Computed values

Compound & Space group & Case & Method & Remark & Result & experiment \\
\hline
cubic Co & Fm-3m & (132) surface plane, stepped surface with (111) terraces, unreconstructed & RPBE on rescaled PBEsol geometries & not checked against measurements & surface energy 2.22 J/m² & Co (Fm-3m): mean surface energy = 2.282 J/m² (high temperature, near melting point) \\
a free-standing (111) film of 5 cation layers cut from non-polar orthorhombic (Pbcn) HfO2 & - & indexed on a 4.9 × 5.7 × 5.2 Å cell, with 1 HF taken up on each face per 48 Å² cell & LDA on r2SCAN+rVV10 geometries & not checked against measurements; it may have no barrier to the lower form; only metastable & surface energy (mean of both faces, relative to the crystal and free HF at 0 K) 0.66 J/m²; energy relative to the bulk monoclinic (P21/c) phase and free HF at 0 K 381.7 meV per cation & - \\